First-principles data

V7Re (I4/mmm); PET-OMat-S (machine-learned potential); formation energy from the elements: -0.14 eV/atom
BaZn₂SiGe (Imm2); vdW-DF-C09 (remark: doubtful: it includes the strain energy of another functional's geometry); formation energy from the elements: -0.33 eV/atom
TiRhAl2 (P4mm); OFR2; formation energy from the elements: -0.59 eV/atom
LiCuIn₂Te₃Se (Cm); PET-OMat-S (machine-learned potential); formation energy from the elements: -0.50 eV/atom
IrCu2 (C2/m); PET-OMat-S (machine-learned potential); formation energy from the elements: 0.16 eV/atom
Bi₂SeO₆ (Ccce); DFT (r2SCAN); formation energy from the elements: -1.09 eV/atom
Na2ScCl5 (P4/mmm); WC; formation energy from the elements: -1.98 eV/atom
ScZn₅ (F4̄3m); PET-OMat-S (machine-learned potential); formation energy from the elements: -0.11 eV/atom
Mg3Au2Ag (P4/mmm); SevenNet-l3i5 (machine-learned potential); formation energy from the elements: -0.49 eV/atom
ordered In₀.₂₅Al₀.₇₅P (P3m1); DFT (PBEsol); formation energy from the elements: -0.46 eV/atom
Nb2Se (P4/nmm); rev-vdW-DF2; formation energy from the elements: -0.53 eV/atom
RbGaH₄ (F4̄3m); hybrid DFT (HSE06); formation energy from the elements: -0.20 eV/atom
InB₃P₂As₂ (Cm); GAM; formation energy from the elements: 0.20 eV/atom
Cu2ZnSiSe4 (I-42m); DFT (PBEsol); formation energy from the elements: -0.38 eV/atom
Rb₃AuSeS (R3c); DFT-LDA (remark: doubtful: it includes the strain energy of another functional's geometry); formation energy from the elements: -0.96 eV/atom
Ag5Zn (Pmmm); DFT (PBEsol); formation energy from the elements: -0.02 eV/atom